Calculated properties

An O atom (neighbours In at 2.08 Å (which has 5 O), Zn at 2.10 Å (5 O), In at 2.13 Å (5 O); 2.58 Å from the defect) at an O vacancy (charge +1; the missing O was bonded to 2 In, 1 Ga and 1 Zn; nearest metals Zn at 1.8 Å, In at 2.0 Å, Ga at 2.1 Å, In at 3.1 Å and Ga at 3.6 Å) in InGaZnO4 quenched into the amorphous state at 3 K ps⁻¹ was studied in DFT (r2SCAN) (remark: not checked against measurements; a learned potential made the glass; it may ionize in a larger cell; this form is never the stable one in HSE06), where its isotropic ¹⁷O hyperfine coupling equals -33.7 MHz, its principal ¹⁷O hyperfine value (smallest in size) equals -22.8 MHz, its principal ¹⁷O hyperfine value (middle in size) equals -23.1 MHz and its principal ¹⁷O hyperfine value (largest in size) equals -55.1 MHz.